Computed values

GGA-PBEsol gives TaNiCuAl [F4̄3m] a lowest zone-centre optic mode frequency (negative when imaginary) of 145.4 cm^-1.
EAM (force field) gives Fe₂CoPd₃ [P2/m] a lowest zone-centre optic mode frequency (negative when imaginary) of 72.43 cm^-1.
r²SCAN predicts that MgCN2 [R-3m] has a lowest zone-centre optic mode frequency (negative when imaginary) of 261.3 cm^-1, an average lattice thermal conductivity at room temperature of 27.80 W m-1 K-1, a lattice thermal conductivity perpendicular to the c axis at room temperature of 26.11 W m-1 K-1 and an orientation-averaged phonon thermal conductivity at room temperature for isotopically pure material of 28.91 W m-1 K-1.
GGA-PBEsol predicts that CdScS₂ [R3̄m] has a lowest zone-centre optic mode frequency (negative when imaginary) of 70.14 cm^-1.